## HgCsBrICl (#11)
PBEsol+D3(BJ) results
mean electron mass: 0.46 m_e